First-principles data

## Ti5WMn4 in P4/mmm, #123
r²SCAN results
heat of formation: -0.02 eV/atom

## BaSrHgGe in F-43m, #216
GGA-PBEsol results
heat of formation: -0.57 eV/atom

## CaMgSn2O6 in Pmn2_1, #31
rigid-ion Morse (force field) results
VRH shear modulus G: 92.26 GPa
VRH-averaged elastic modulus E: 232.3 GPa
νH: 0.259
speed of sound (longitudinal, polycrystalline): 7.096 km/s
vt (polycrystal): 4.046 km/s
Debye temperature derived from elastic moduli: 589.4 K

## Ru3CoAl4 in Cmmm
r²SCAN results
N(E) within ~0.2 eV of EF: 0.649 states/eV per atom

## Y6Au4AlGa in Pmmm, #47
r²SCAN results
N(E) within ~0.4 eV of EF: 0.526 states/eV per atom
energy relative to the ordered I4/mmm structure: -3.478 meV/atom

## VWB4 in Pmmm, #47, uniaxial strain ∥ [100]: -1%
MS-PBEl results
N(E) within ~0.2 eV of EF: 0.413 states/eV per atom

## Mn2SiGe in P2_1, #4, under biaxial strain of -0.8% in the (001) plane
HSE results
N(E) within ~0.2 eV of EF: 0.296 states/eV per atom
spin polarization P close to the Fermi level: -12.89 %
maximum atom-resolved spin moment: 2.742 Bohr magnetons

## SeO2 in P212121, +3.6% shear strain between [100] and [001]
SCAN results
calculated band-gap energy: 3.71 eV